DFT results

1. PbSnSe2 in P4/nmm: PBE0@PBE (remark: doubtful: the step to a band edge, which was taken from another method's bands, may not hold here) calculated electronic band gap 0.5 eV
2. HfTiN2 in P-6m2, neutral H interstitial, 36-atom cell, from the pure elements: PET-MAD-S 1.6 (machine-learned potential) energy of formation 0.9 eV
3. TeSe in P4/mmm, (001) facet, 9.4 Å thick: MS2 mean density of states in a window of roughly ±0.2 eV centred on EF 0.516 states/eV per atom
4. BaNi2As2 in C2/m, (001) facet, 3.9 Å thick: DFT (PBEsol) avg. NN distance rNN 2.430 Å, film thickness (nucleus to nucleus) 2.832 Å, shortest interatomic distance d_min 2.262 Å